Computed values

Crystal & Space group & System & Method & Remark & Result \\
\hline
wurtzite aluminium nitride & P6$_{3}$mc & Si at an interstitial site, q = +4 & r2SCAN & rough, as an atom is too loosely held to be harmonic & on-site spring constant k$_{min}$ of silicon in the most compliant direction 18.2 eV/Å²; Si self-force constant in the principal direction of intermediate stiffness 25.6 eV/Å²; Si self-force constant along the stiffest principal axis 52.6 eV/Å² \\
the reaction Al(CH3)2F* → Al(CH3)2* + F* on Al-terminated Al3Ti(110) & - & - & r²SCAN+rVV10//rev-vdW-DF2 & the same calculation in rev-vdW-DF2 missed its lab check; further bonds break past the saddle & forward activation barrier from the adsorbed reactant 0.73 eV; transition-state energy relative to the gas-phase reactant -0.82 eV \\
non-crystalline Ga$_{2}$O$_{3}$ & - & one H2 molecule, at one cell's limiting aperture, a ring window of 4 Ga and 4 O atoms, centered 1.56 Å from the closest atom of the undeformed glass, nearest contact H–O 1.94 Å & r²SCAN+rVV10 & a learned potential made the glass; for the intact gas, which may also react with the glass & hop length 3.2 angstrom; net displacement of the most displaced host atom in the barrier-crossing event 0.2 angstrom; E$_{m}$ of that single hop from its higher-energy site (coarser settings) 1.10 eV; energy barrier for that single jump from its lower-energy side at coarser settings 1.20 eV \\
amorphous In-Ga-Zn-O (In:Ga:Zn = 1:1:4) & - & Ga atom (bonded to 4 O; 3.66 Å from the defect) at an O vacancy holding one H (charge +1; as H on metal; the missing O was bonded to 4 Zn; nearest metals Zn at 2.1 Å, Zn at 2.3 Å, Zn at 2.4 Å, Zn at 2.6 Å and Zn at 3.3 Å) & r2SCAN & not checked against measurements; a learned potential made the glass; includes a lasting rearrangement of the glass; without the cell's charged background, about 0.2 eV higher per unit of positive charge; with the core hole its sign may differ & Ga 1s XPS binding energy shift (initial-state approximation) referenced to the mean of all Ga sites in the defect-free film -0.28 eV; Ga 1s binding energy shift in the initial-state approximation, relative to the same atom without the defect 0.04 eV \\
conversion of [Cu(H$_{2}$O)$_{4}$]⁺ plus CH$_{4}$N$_{2}$O to [Cu(CH$_{4}$N$_{2}$O)(H$_{2}$O)$_{2}$]⁺ plus 2 H$_{2}$O in aqueous medium & - & ligand, in any protonation state: urea & ωB97M-V/SMD//B3LYP-D4 with 12 explicit outer waters & this method missed its lab check; the method's mean absolute error on like measurements is 1.8 log units & log10 of the complex formation constant at 25 °C 0.4; standard reaction Gibbs energy at 25 °C -2.2 kJ/mol \\
C1 N1 Ti2 & I4$_{1}$/amd & vacancy-mediated migration of Cu, ordered alloy, substitutional on the Ti site, paired with a Ti vacancy & RPBE on r²SCAN geometries & the same calculation in r2SCAN missed its lab check; diffusion in real samples may be far faster & activation energy of diffusion with equilibrium vacancies, referenced to bulk Ti 8.40 eV \\
B-doped Cu(111)/bcc Ta(110) coincidence interface & - & one solute atom per 0.78 nm², with Ta strained 3.1% and -2.7% to fit a 14:10 surface-cell match at 10.2° rotation & r2SCAN & not checked against measurements; an idealized interface, with no sites tried inside the Ta & segregation energy at the most stable site, relative to an interstitial site in bulk Cu (negative = favorable segregation) -1.88 eV \\
4H-carborundum & P6$_{3}$mc & Ba-on-C substitution, Wyckoff 2b site, 4-fold coordinated by Si, mean neighbour distance 1.88 Å & DD-RSH-CAM & - & shortest Ba–Si bond length, q = -1 2.76 angstrom; off-center displacement of Ba (charge state -1) 0.07 angstrom; shortest Ba–Si bond length, q = -2 2.78 angstrom; off-center displacement of Ba (charge state -2) 0.04 angstrom \\
gas-phase dissociative ionization e⁻ + SiHMeCl2 → SiHCl2 + CH3⁺ + 2 e⁻ & - & - & B2GP-PLYP-D3(BJ)//ωB97X-D3(BJ) & not checked against measurements & 0 K thermochemical limit for the reaction 13.65 eV \\
gaseous Si(NMe2)3(OSiH3) & - & - & PBE0-D3(BJ) & - & dipole moment 1.16 D; E$_{HOMO}$ -6.09 eV; computed HOMO–LUMO gap 5.82 eV; E$_{ZPVE}$ 733.6 kJ/mol; S⦵(298 K) 577 J/(mol K); calculated harmonic wavenumber of the strongest IR absorption band 1029 cm⁻¹ \\
C-doped InP (F-43m, 3.1×10²⁰ cm⁻³, 1.56% of P sites substituted) & - & neutral dopants in a periodic supercell, lattice constants fixed at the undoped r2SCAN+rVV10 values, without SOC & r2SCAN & the same calculation in HSE06 missed its lab check & shift of the absorption onset to higher energy on adding as many holes to the rigid bands of the undoped host 0.214 eV; rigid-band optical mass of the undoped host at the same hole density 0.496 m₀; unscreened plasma frequency ħω_p (rigid-band model of the undoped host, same hole density) 0.923 eV \\
β-Si$_{3}$N$_{4}$(0001) slab carrying 6.0 OH and 6.0 NH surface groups per nm² & - & MoO2Cl2 adsorbed on a full inhibitor layer of bis(dimethylamino)dimethylsilane (bound by SiMe2(NMe2)2 + H* → SiC4H12N* + C2H7N; 2.0 per nm²), 1.50 nm² supercell, gas pressure 10 Pa & transition-state theory on HSE06-D3(BJ)//r²SCAN+rVV10 & not checked against measurements; the slab has a lower form; with estimated vibrations & log10 of the equilibrium fractional coverage by the intact molecule at 400 °C, ignoring reactions -9.5 \\